crystal & space group & experiment & theory & remark & E$_{form}$ [eV/atom] \\
\hline
ZrGeSiN₄ & Imma & - & GGA-PBEsol & - & -0.72 \\
Cu$_{3}$NbSe$_{4}$ & I$\bar{4}$2m & - & SCAN & doubtful: it includes the strain energy of another functional's geometry & -0.41 \\
BaTeF$_{6}$ & C2 & - & RPA@r²SCAN & doubtful: it includes the strain energy of another functional's geometry & -2.87 \\
Ti$_{4}$Ru & I4/m & - & LDA & doubtful: it includes the strain energy of another functional's geometry & -0.32 \\
MgZn$_{6}$Se$_{5}$Te$_{2}$ & R3m & - & PET-OMAD-S (machine-learned potential) & - & -0.62 \\
Sr3Bi2Se4Te2 & R-3m & - & HSE06+D3(BJ) & - & -1.43 \\
Cu$_{2}$Fe$_{2}$TeO$_{6}$ & C2/m & - & HSE & - & -0.95 \\
FeZn$_{5}$ & Cmmm & - & PET-OMat-S (machine-learned potential) & - & 0.00 \\
Co$_{3}$Sn$_{2}$ & P4/mmm & Co3Sn2 (NiAs type, P63/mmc): formation enthalpy -56.4 kJ/mol, or -0.117 eV/atom (298 K) & MACE-MPA-0 (machine-learned potential) & - & 0.16 \\
Hf$_{4}$InBi & Cmmm & - & GAM & - & -0.06 \\
Pt$_{2}$Li & Fd$\bar{3}$m & - & SCAN+rVV10 & - & -0.55 \\
Sc$_{2}$Si$_{3}$ & Immm & - & optPBE-vdW & doubtful: it includes the strain energy of another functional's geometry & -0.60 \\